r²SCAN gives a Te atom occupying a Br lattice site (TeBr) in a sheet of CuC2NH2Br (dopant: Te, 25%) (remark: doubtful) a work function Φ of 4.4 eV.

PBEsol predicts that a Nb atom occupying a vanadium lattice site (Nb_V) in Ba2VS4 (space group P2_1/m, no. 11) (on 1 of 4 sublattice sites) has a DOS within ~0.4 eV of EF of 0.411 states/eV per atom, a spin polarization around the Fermi energy of 74.03 %, a net spin magnetisation per cell of 4 μ_B and a largest single-site spin moment (m_max) of 1.067 μ_B.